Calculated properties

[DFT (r2SCAN)] Mg₂KGaS₄ in #121, on the lattice of Mg2AgGaS4: average nearest-neighbour interatomic distance = 2.344 Å, average nearest-neighbor distance at the 4-coordinate K site = 2.792 Å
[hybrid DFT (HSE06)] AlNbO4 in I41md, +0.75% shear strain between [001] and [100]: average nearest-neighbour interatomic distance = 1.888 Å, d_min(Nb–first shell) = 1.902 Å, d_max from Nb to its first coordination shell = 2.062 Å
[HSE06+D3] GaCl in #12, +1.2% shear strain between [100] and [010]: average nearest-neighbour interatomic distance = 2.406 Å, d_min(Cl–first shell) = 2.406 Å, d_max from Cl to its first coordination shell = 2.408 Å
[DFT (r2SCAN)] ZrPd in #129, on the lattice of TaPd: average nearest-neighbour interatomic distance = 2.682 Å, average nearest-neighbor distance at the 14-coordinate Zr site = 2.992 Å